1. Pd2BaSb2, (100) film, ~7 Å thick, outermost Pd replaced by Cu: DFT (PBEsol) mean nearest-neighbour distance 2.782 Å, out-of-plane distance between the outermost atoms 5.012 Å, dNN between a substituted site and the rest of the film 2.563 Å
2. Ba2AuP in R3m, (11-20) surface, 6.8 Å film: HSE06 hybrid DFT mean nearest-neighbour distance 3.071 Å, slab thickness between the outermost nuclei 4.582 Å, shortest interatomic contact 2.923 Å
3. (100) Zn3Cd2S2Se3 surface in Imm2, 4.0 Å thick film: HSE06 hybrid DFT mean nearest-neighbour distance 2.378 Å, slab thickness between the outermost nuclei 3.085 Å, shortest interatomic contact 2.247 Å
4. Mn2PtPd in Pmmm, (110) surface, 8.9 Å film: DFT (PBEsol) (remark: not the ground state) mean nearest-neighbour distance 2.612 Å, slab thickness between the outermost nuclei 6.794 Å, shortest interatomic contact 2.558 Å
5. NiPtO3 in R-3, (11-20) surface, 5.1 Å film: r2SCAN meta-GGA (remark: not the ground state) mean nearest-neighbour distance 1.891 Å, slab thickness between the outermost nuclei 5.065 Å, shortest interatomic contact 1.827 Å
6. (10-10) Ga3MnLa3Ge2 surface in P-62m, 6.2 Å thick film: DFT (PBEsol) (remark: not the ground state) mean nearest-neighbour distance 2.719 Å, slab thickness between the outermost nuclei 4.949 Å, shortest interatomic contact 2.646 Å
7. (001) Bi5Se8 surface in F-43m, 17.9 Å thick film: r2SCAN meta-GGA mean nearest-neighbour distance 2.760 Å, slab thickness between the outermost nuclei 15.21 Å, shortest interatomic contact 2.678 Å
8. Ca4Sr8Ba, (100) film, thickness: approx. 7 Å, indexing: ordered cell, substitution: Li for outermost Ca: DFT (PBEsol) mean nearest-neighbour distance 3.820 Å, out-of-plane distance between the outermost atoms 6.020 Å, dNN between a substituted site and the rest of the film 3.553 Å
9. (0001) Nb2Ta6Ti surface in P-3m1, 17.0 Å thick film: r2SCAN meta-GGA mean nearest-neighbour distance 2.759 Å, slab thickness between the outermost nuclei 15.56 Å, shortest interatomic contact 2.599 Å
10. LiZrRhPb in F-43m, (110) surface, 11.5 Å film: r2SCAN meta-GGA mean nearest-neighbour distance 2.685 Å, slab thickness between the outermost nuclei 12.05 Å, shortest interatomic contact 2.591 Å
11. (010) Cd3S2Te surface in Imm2, 12.8 Å thick film: HSE06 hybrid DFT mean nearest-neighbour distance 2.557 Å, slab thickness between the outermost nuclei 11.11 Å, shortest interatomic contact 2.479 Å
12. (110) InZnAuSc surface in F-43m, 7.0 Å thick film: r2SCAN meta-GGA mean nearest-neighbour distance 2.807 Å, slab thickness between the outermost nuclei 5.457 Å, shortest interatomic contact 2.782 Å